Compound  Symmetry  Functional  net magnetization [μB per atom]
Na2CuBe3P3  Cmcm  r2SCAN+rVV10  0.00